Relaxed structures from a DFT study of Ni on Ga's site at the As core of the 90° Shockley partial in GaAs (F-43m)

They can include metastable forms and reference structures, such as a clean host or a free molecule. Learned potentials proposed many of the starting structures, and made any amorphous part.

The defect in the dipole's cell (As288Ga287Ni, charge +1, net moment 2 μB), relaxed in r2SCAN:
576
Lattice="19.6274 -19.6999 0.0151 21.968 19.6999 -0.0305 0 0 16.0337" pbc="T T T"
Ga 17.997 -12.709 0.007
As 10.982 -10.257 0.015
As 17.969 -10.248 0.005
Ga 20.287 -9.431 0.004
As 20.324 -6.972 0.006
As 27.203 -6.985 0.002
Ga 29.505 -6.187 0.022
Ga 8.6 -6.13 0.012
Ga 15.701 -6.144 0
Ga 22.643 -6.149 0.004
As 36.216 -3.784 -0.008
As 8.508 -3.666 0.014
As 15.825 -3.685 -0.002
As 22.766 -3.69 0.003
As 29.561 -3.736 0.022
Ga 3.813 -2.874 0.008
Ga 18.187 -2.87 0.003
Ga 25.089 -2.858 0.002
As 18.524 -0.424 0.002
Ga 1.111 0.421 0.007
As 35.441 2.833 -0.001
As 21.148 2.872 -0.004
As 14.355 3.002 -0.005
Ga 23.486 3.704 -0.005
Ga 16.646 3.756 -0.003
As 30.61 6.09 0.023
As 16.712 6.19 0.007
As 23.59 6.16 -0.004
Ga 19.009 6.995 -0.002
Ga 25.924 6.965 0.001
Ga 32.94 6.951 -0.004
As 12.133 9.418 -0.008
As 19.025 9.441 0.002
As 25.953 9.43 -0.004
Ga 14.429 10.22 0.03
Ga 28.28 10.248 0.006
Ga 21.325 10.264 -0.008
As 21.283 12.72 -0.012
As 28.251 12.718 -0.01
Ga 16.683 13.476 -0.008
Ga 23.587 13.539 -0.016
As 23.475 15.997 -0.026
Ga 18.841 16.801 -0.022
As 3.464 -0.418 0.059
Ga 7.896 0.424 0.067
Ga 30.626 3.595 0.103
As 14.397 12.659 0.075
Ga 31.857 -2.944 0.216
Ga 13.899 0.619 0.245
As 32.335 -0.535 0.738
Ga 11.625 0.618 1.33
As 34.679 -0.599 1.721
Ga 12.175 -6.065 1.945
As 12.235 -3.576 1.86
Ga 24.334 0.42 1.933
As 10.967 2.936 1.903
As 16.98 -16.816 2.002
Ga 19.282 -15.982 2.009
As 19.168 -13.531 2.008
As 26.044 -13.5 1.989
Ga 14.464 -12.75 2.009
Ga 21.471 -12.709 2.006
As 14.466 -10.265 2.005
As 21.439 -10.255 2.006
As 28.307 -10.252 1.993
Ga 30.616 -9.494 2.005
Ga 9.818 -9.404 2.024
Ga 16.798 -9.436 2.011
Ga 23.741 -9.427 2.007
As 30.603 -7.07 2.012
As 16.839 -6.966 2.017
As 23.772 -6.976 2.007
As 9.829 -6.908 2.012
Ga 19.176 -6.153 2.011
Ga 26.079 -6.163 2.004
As 5.025 -3.678 2.02
As 19.303 -3.692 2.017
As 26.178 -3.71 2.002
Ga 35.074 -3.012 2.004
Ga 21.643 -2.859 2.003
Ga 28.479 -2.883 2.02
Ga 14.672 -2.823 1.982
As 28.964 -0.468 1.983
As 21.97 -0.411 1.983
Ga 17.487 0.429 2.023
Ga 39.27 0.432 1.964
As 4.237 2.875 1.996
As 17.718 2.879 2.003
As 24.648 2.868 1.986
Ga 34.094 3.557 1.99
Ga 20.029 3.703 2.001
Ga 27.034 3.651 1.996
Ga 6.489 3.764 1.961
Ga 13.215 3.826 1.977
As 27.098 6.126 1.997
As 34.103 6.066 1.985
As 13.27 6.242 2.005
As 20.132 6.157 2.002
Ga 29.45 6.924 2.034
Ga 8.702 7.019 1.95
Ga 15.578 6.992 2.011
Ga 22.444 6.985 2
As 15.58 9.426 2.026
As 22.476 9.444 1.999
As 29.467 9.418 2.009
Ga 17.873 10.246 2.007
Ga 24.793 10.263 1.998
As 17.83 12.693 2.005
As 24.763 12.727 1.991
Ga 20.117 13.526 1.993
Ga 27.082 13.556 1.996
As 20.003 15.98 1.98
Ga 22.285 16.814 1.975
As 21.969 19.272 1.974
Ga 32.879 -6.26 2.115
Ga 7.344 -2.81 2.057
As 15.181 -0.403 2.064
Ga 4.637 0.43 2.055
As 31.728 2.636 2.092
As 32.818 -3.828 2.249
As 7.026 -0.353 2.197
Ni 31.163 0.313 2.545
As 11.759 -0.368 3.667
Ga 11.171 -2.769 3.916
As 38.068 -0.426 3.906
Ga 27.688 0.372 3.874
Ga 35.667 0.413 3.85
Ga 9.858 3.814 3.934
As 9.846 6.24 3.948
As 20.437 -16.823 4.011
Ga 22.724 -15.986 4.014
As 15.673 -13.546 4.008
As 22.616 -13.539 4.011
Ga 17.993 -12.719 4.01
Ga 24.905 -12.714 4.007
As 10.982 -10.273 4.02
As 17.969 -10.26 4.01
As 24.865 -10.271 4.009
Ga 27.16 -9.47 4.001
Ga 13.302 -9.398 4.001
Ga 20.287 -9.44 4.01
As 20.326 -6.982 4.01
As 27.16 -7.039 4.009
As 13.323 -6.905 3.982
Ga 29.468 -6.316 4.017
Ga 22.64 -6.152 4.007
Ga 15.679 -6.116 4.018
Ga 8.672 -6.024 4.022
As 29.452 -3.907 4.006
As 36.226 -3.758 4.02
As 22.758 -3.698 4.004
As 15.774 -3.646 4.029
As 8.694 -3.509 4.026
Ga 3.787 -2.887 4.013
Ga 18.158 -2.852 4.016
Ga 25.075 -2.873 3.996
As 3.452 -0.429 4.013
As 25.362 -0.426 3.964
Ga 1.125 0.425 3.989
Ga 20.869 0.424 4.015
As 28.168 2.804 4.02
As 14.293 2.884 3.964
As 21.158 2.873 4.001
As 35.404 2.859 3.97
As 7.574 2.993 3.986
Ga 16.591 3.697 4.004
Ga 23.498 3.698 3.991
Ga 37.739 3.694 3.967
As 16.685 6.149 4.013
As 23.602 6.161 3.998
Ga 32.938 6.928 3.994
Ga 12.139 7.027 4.007
Ga 18.989 6.967 4.005
Ga 25.937 6.976 3.996
As 19.014 9.418 4.006
As 25.974 9.449 3.997
As 12.129 9.45 4.012
Ga 14.437 10.21 4.036
Ga 21.314 10.251 4.002
Ga 28.306 10.285 4.003
As 21.273 12.707 3.997
As 28.307 12.774 3.994
Ga 16.683 13.493 4.014
Ga 23.576 13.528 3.992
As 23.457 15.985 3.982
Ga 18.842 16.823 3.974
As 18.508 -0.407 4.065
Ga 14.061 0.42 4.058
Ga 30.609 3.534 4.072
As 30.609 6.052 4.051
As 14.415 12.639 4.072
Ga 31.642 -2.976 4.27
Ga 8.053 0.609 4.26
As 31.077 -0.579 4.769
Ga 10.321 0.612 5.349
As 28.809 -0.639 5.794
As 34.766 -0.481 5.913
Ga 39.243 0.42 5.916
As 10.946 2.931 5.915
As 16.956 -16.825 6.006
Ga 19.265 -15.995 6.013
As 19.157 -13.54 6.017
As 26.043 -13.5 6.024
Ga 14.502 -12.71 6.012
Ga 21.463 -12.72 6.017
As 21.428 -10.267 6.017
As 28.309 -10.254 6.005
As 14.483 -10.239 6.003
Ga 30.611 -9.476 6.033
Ga 9.818 -9.41 6.023
Ga 16.812 -9.427 6.012
Ga 23.729 -9.443 6.011
As 16.851 -6.965 6.009
As 23.75 -6.996 6.015
As 30.604 -7.05 6.041
As 9.828 -6.914 6.024
Ga 19.185 -6.152 6.012
Ga 26.054 -6.205 6.014
Ga 12.172 -6.066 6.005
As 26.113 -3.764 6.015
As 5.003 -3.704 6.01
As 19.311 -3.695 6.009
As 12.226 -3.572 6.003
Ga 28.411 -3.037 5.996
Ga 21.65 -2.864 6.009
Ga 35.073 -2.94 6.013
Ga 7.314 -2.833 6.011
As 21.98 -0.417 6.012
Ga 4.483 0.432 6.036
Ga 24.312 0.433 5.986
As 4.233 2.885 6.004
As 17.7 2.87 6.011
As 24.628 2.877 6.003
Ga 13.237 3.73 5.974
Ga 20.023 3.692 6.003
Ga 26.995 3.682 5.987
Ga 34.23 3.673 6.022
Ga 6.498 3.765 6.016
As 20.128 6.15 6.008
As 27.085 6.146 6.007
As 34.152 6.141 6.001
As 13.259 6.173 5.995
Ga 29.435 6.942 6.025
Ga 8.707 7.012 5.969
Ga 15.559 6.971 6.018
Ga 22.444 6.974 6.001
As 15.574 9.411 6.036
As 22.473 9.434 6.004
As 29.462 9.429 6.011
Ga 17.871 10.227 6.01
Ga 24.791 10.25 6
As 17.837 12.673 6.005
As 24.755 12.712 5.995
Ga 20.116 13.53 5.998
Ga 27.072 13.535 5.992
As 20.003 15.988 5.981
Ga 22.286 16.822 5.983
As 21.976 19.283 5.957
Ga 32.898 -6.278 6.091
Ga 14.637 -2.794 6.056
As 6.778 -0.412 6.094
Ga 17.334 0.427 6.067
As 31.911 2.801 6.138
As 32.861 -3.849 6.168
As 14.934 -0.341 6.195
Ga 32.52 0.404 6.456
As 10.189 -0.397 7.671
Ga 10.826 -2.795 7.917
As 25.49 -0.422 7.944
Ga 27.887 0.405 7.9
Ga 35.922 0.385 7.867
Ga 9.872 3.782 7.932
As 20.432 -16.824 8.018
Ga 22.721 -15.989 8.023
As 15.677 -13.534 8.021
As 22.621 -13.536 8.021
Ga 17.996 -12.71 8.023
Ga 24.902 -12.674 8.016
As 10.981 -10.262 8.032
As 17.967 -10.25 8.022
As 24.877 -10.234 8.017
Ga 13.311 -9.424 8.011
Ga 20.285 -9.433 8.021
Ga 27.182 -9.433 8.009
As 20.321 -6.974 8.022
As 27.201 -6.989 8.019
As 13.352 -6.947 7.99
Ga 22.639 -6.151 8.02
Ga 29.507 -6.198 8.04
Ga 8.6 -6.131 8.028
Ga 15.7 -6.145 8.017
As 36.226 -3.793 8
As 8.508 -3.666 8.031
As 15.825 -3.686 8.015
As 22.757 -3.692 8.02
As 29.561 -3.746 8.035
Ga 3.812 -2.875 8.024
Ga 18.187 -2.871 8.019
Ga 25.078 -2.864 8.014
As 18.526 -0.424 8.018
As 38.226 -0.439 7.957
Ga 1.111 0.421 8.02
Ga 20.856 0.425 8.001
As 28.186 2.846 7.98
As 35.446 2.821 8.008
As 7.625 2.89 7.999
As 21.148 2.872 8.011
As 14.356 3.002 8.012
Ga 23.485 3.704 8.006
Ga 37.753 3.707 7.996
Ga 16.647 3.757 8.014
As 30.604 6.093 8.037
As 9.84 6.211 7.967
As 16.712 6.191 8.022
As 23.589 6.16 8.011
Ga 32.939 6.945 8.006
Ga 12.14 6.987 7.997
Ga 19.01 6.994 8.013
Ga 25.923 6.966 8.012
As 12.134 9.415 8.007
As 19.025 9.44 8.017
As 25.953 9.43 8.01
Ga 14.431 10.212 8.043
Ga 28.28 10.244 8.016
Ga 21.325 10.263 8.008
As 21.282 12.72 8.003
As 28.251 12.716 8.004
Ga 16.688 13.467 8.005
Ga 23.586 13.538 8
As 23.475 15.997 7.988
Ga 18.848 16.797 7.991
As 3.464 -0.419 8.074
Ga 7.895 0.423 8.082
Ga 30.594 3.604 8.082
As 14.402 12.649 8.084
Ga 31.874 -3.015 8.232
Ga 13.9 0.619 8.264
As 32.435 -0.63 8.748
Ga 11.628 0.618 9.343
As 34.731 -0.62 9.756
As 12.235 -3.575 9.876
As 10.968 2.936 9.919
As 16.985 -16.817 10.019
Ga 19.285 -15.983 10.025
As 19.169 -13.531 10.024
As 26.043 -13.502 10.006
Ga 14.468 -12.75 10.027
Ga 21.471 -12.71 10.023
As 14.465 -10.266 10.022
As 21.438 -10.256 10.022
As 28.306 -10.255 10.01
Ga 30.616 -9.503 10.022
Ga 9.818 -9.403 10.04
Ga 16.798 -9.437 10.028
Ga 23.739 -9.429 10.024
As 30.606 -7.08 10.029
As 16.838 -6.967 10.034
As 23.768 -6.979 10.023
As 9.829 -6.907 10.028
Ga 19.175 -6.154 10.029
Ga 26.074 -6.171 10.02
Ga 12.176 -6.064 9.961
As 5.024 -3.679 10.036
As 19.301 -3.692 10.035
As 26.164 -3.717 10.018
Ga 35.106 -3.039 10.023
Ga 21.64 -2.859 10.022
Ga 28.471 -2.934 10.034
Ga 14.674 -2.822 9.999
As 28.784 -0.478 9.97
As 21.966 -0.411 10.003
Ga 17.491 0.429 10.041
Ga 24.325 0.425 9.953
Ga 39.278 0.431 9.976
As 4.236 2.874 10.012
As 17.719 2.879 10.02
As 24.641 2.871 10.003
Ga 34.153 3.563 10.014
Ga 20.03 3.703 10.018
Ga 27.02 3.661 10.012
Ga 6.488 3.763 9.977
Ga 13.215 3.826 9.993
As 27.093 6.132 10.014
As 34.101 6.067 10.004
As 13.27 6.242 10.022
As 20.132 6.158 10.019
Ga 29.442 6.933 10.047
Ga 8.701 7.017 9.967
Ga 15.578 6.99 10.028
Ga 22.445 6.984 10.017
As 15.581 9.425 10.044
As 22.476 9.443 10.015
As 29.465 9.423 10.024
Ga 17.874 10.243 10.024
Ga 24.793 10.262 10.014
As 17.832 12.689 10.022
As 24.763 12.726 10.008
Ga 20.119 13.523 10.01
Ga 27.081 13.555 10.011
As 20.006 15.977 9.996
Ga 22.287 16.812 9.992
As 21.974 19.271 9.989
Ga 32.892 -6.299 10.133
Ga 7.343 -2.811 10.074
As 15.185 -0.403 10.081
Ga 4.635 0.429 10.071
As 31.708 2.766 10.142
As 7.025 -0.354 10.213
As 32.853 -3.872 10.257
Ga 31.032 0.389 10.47
As 11.758 -0.367 11.682
Ga 11.17 -2.768 11.932
As 38.087 -0.43 11.922
Ga 27.654 0.398 11.934
Ga 35.699 0.412 11.888
As 20.439 -16.823 12.029
Ga 22.725 -15.986 12.03
As 15.676 -13.544 12.026
As 22.616 -13.539 12.028
Ga 17.996 -12.718 12.027
Ga 24.905 -12.715 12.024
As 10.983 -10.268 12.037
As 17.97 -10.258 12.027
As 24.864 -10.272 12.026
Ga 27.159 -9.472 12.018
Ga 13.303 -9.396 12.019
Ga 20.288 -9.439 12.027
As 20.326 -6.981 12.027
As 27.158 -7.042 12.025
As 13.324 -6.904 11.999
Ga 29.468 -6.329 12.032
Ga 22.64 -6.151 12.026
Ga 15.679 -6.115 12.035
Ga 8.672 -6.023 12.039
As 29.459 -3.918 12.024
As 36.237 -3.768 12.048
As 22.758 -3.697 12.023
As 15.775 -3.645 12.047
As 8.693 -3.509 12.042
Ga 3.788 -2.888 12.03
Ga 18.158 -2.852 12.035
Ga 25.076 -2.875 12.02
As 3.453 -0.43 12.03
As 25.348 -0.423 11.994
Ga 1.126 0.425 12.007
Ga 20.872 0.424 12.038
As 28.156 2.824 12.041
As 14.293 2.885 11.981
As 21.158 2.874 12.02
As 35.42 2.855 12.001
As 7.574 2.993 12.003
Ga 16.592 3.698 12.021
Ga 23.498 3.7 12.014
Ga 37.753 3.697 11.986
Ga 9.858 3.812 11.95
As 16.685 6.149 12.031
As 9.846 6.238 11.965
As 23.601 6.162 12.017
Ga 32.942 6.936 12.019
Ga 12.139 7.024 12.024
Ga 18.989 6.967 12.023
Ga 25.936 6.976 12.019
As 12.129 9.448 12.03
As 19.014 9.418 12.024
As 25.973 9.449 12.015
Ga 21.314 10.25 12.02
Ga 28.304 10.287 12.021
As 21.273 12.707 12.015
As 28.307 12.775 12.01
Ga 16.689 13.484 12.035
Ga 23.576 13.527 12.009
As 23.457 15.984 12
Ga 18.851 16.817 11.994
As 18.511 -0.406 12.085
Ga 14.061 0.421 12.073
Ga 30.582 3.605 12.143
As 30.599 6.093 12.08
Ga 14.44 10.202 12.058
As 14.421 12.629 12.1
Ga 31.669 -3.041 12.261
Ga 8.052 0.608 12.276
As 31.156 -0.639 12.782
Ga 10.321 0.612 13.366
As 28.862 -0.619 13.796
As 34.782 -0.48 13.93
Ga 39.246 0.421 13.941
As 10.945 2.93 13.932
As 16.96 -16.824 14.027
Ga 19.268 -15.993 14.031
As 19.159 -13.539 14.034
As 26.043 -13.499 14.041
Ga 14.505 -12.706 14.031
Ga 21.464 -12.718 14.034
As 21.43 -10.264 14.034
As 28.309 -10.253 14.022
As 14.484 -10.236 14.02
Ga 9.819 -9.406 14.042
Ga 16.814 -9.425 14.029
Ga 23.731 -9.439 14.028
As 16.853 -6.963 14.026
As 23.755 -6.991 14.031
As 9.828 -6.911 14.04
Ga 19.187 -6.151 14.03
Ga 26.061 -6.197 14.031
Ga 12.173 -6.065 14.022
As 26.128 -3.753 14.032
As 5.003 -3.704 14.027
As 19.313 -3.693 14.027
As 12.226 -3.571 14.019
Ga 28.431 -3.023 14.013
Ga 21.653 -2.863 14.03
Ga 35.073 -2.939 14.031
Ga 7.314 -2.833 14.028
As 21.986 -0.416 14.037
Ga 24.321 0.433 14.028
As 4.233 2.885 14.022
As 17.7 2.87 14.029
As 24.629 2.879 14.027
Ga 13.237 3.73 13.991
Ga 20.023 3.693 14.022
Ga 26.996 3.68 14.031
Ga 34.233 3.682 14.044
Ga 6.498 3.765 14.033
As 27.085 6.147 14.03
As 34.155 6.148 14.021
As 13.259 6.173 14.013
As 20.128 6.151 14.026
Ga 8.707 7.012 13.986
Ga 15.559 6.971 14.037
Ga 22.444 6.975 14.021
As 22.473 9.434 14.022
As 29.46 9.439 14.033
Ga 17.871 10.227 14.03
Ga 24.791 10.25 14.019
As 17.838 12.672 14.029
As 24.755 12.713 14.013
Ga 20.117 13.53 14.017
Ga 27.072 13.535 14.01
As 20.004 15.988 14.005
Ga 22.287 16.822 14.003
As 21.978 19.282 13.976
Ga 30.611 -9.475 14.05
As 30.604 -7.048 14.06
Ga 32.897 -6.273 14.114
Ga 14.637 -2.793 14.073
As 6.779 -0.413 14.112
Ga 4.483 0.433 14.054
Ga 17.333 0.428 14.085
Ga 29.429 6.958 14.063
As 15.574 9.41 14.06
As 32.858 -3.842 14.202
As 14.933 -0.34 14.211
As 31.911 2.816 14.151
Ga 32.553 0.429 14.481
As 10.19 -0.397 15.689
Ga 10.827 -2.796 15.934
Ga 35.915 0.397 15.894
Ga 9.872 3.782 15.949
As 20.433 -16.823 16.037
Ga 22.722 -15.988 16.041
As 15.679 -13.531 16.038
As 22.622 -13.535 16.038
Ga 24.903 -12.673 16.033
As 24.879 -10.232 16.034
Ga 13.313 -9.422 16.028
Ga 27.182 -9.429 16.026
As 13.353 -6.945 16.006
As 25.532 -0.423 15.969
As 38.219 -0.436 15.978
Ga 20.854 0.425 16.02
Ga 27.962 0.386 15.988
As 28.211 2.838 16.004
As 7.626 2.891 16.016
Ga 37.748 3.71 16.013
As 9.84 6.212 15.984
Ga 12.14 6.99 16.015
